Computed values

Calculations on the elementary step SiBr₂N(CH₃)₂* → SiBrN(CH₃)₂* + Br* on Si-terminated MoSi₂(10-11) (hexagonal phase) with harmonic transition-state theory on rev-vdW-DF2 (remark: this method missed its lab check on barriers; the surface itself rearranges) yield a log10 k_b (s⁻¹ per site, unit coverages) at 300 °C of 4.7.
With HSE06 on r2SCAN geometries, we obtain for a Zn atom (bonded to 5 O at 1.96 to 2.47 Å) in amorphous In-Ga-Zn oxide (In:Ga:Zn = 4:2:3) (defect-free, quenched sample 6) (remark: such values missed their lab check; a learned potential made the glass) a nuclear quadrupole coupling constant C_Q of ⁶⁷Zn of 13.1 MHz.
Calculations on the etch step (*O)SiF3 + CH3F(g) → *OCH3 + SiF4(g) (CH3F breaking the last Si-O back bond; once the site has reacted with 2 HF) on amorphous SiO₂ surface bearing 4.1 OH per square nanometer (Si site with initial Si-F bond lengths of 1.56, 1.57 and 1.57 Å and Si-O of 1.60 Å, cleavage of the 1.60 Å bond, 1.45 nm² surface cell) with r2SCAN+rVV10 (remark: one patch of a glass that a learned potential made; one site of one small amorphous model; the surface is metastable, as it has a lower form) yield a newly formed O–C bond distance in the product state of 1.44 angstrom.
Calculations on two H at a single O vacancy site in amorphous In Ga Zn oxide with In, Ga and Zn in the atomic ratio 3:2:1 (8 electron-trapping sites sampled, Fermi level at the CBM) with DFT (r2SCAN) (remark: a learned potential made the glass; not checked against measurements) yield a fraction of sites with stable charge state +2 of 100 %.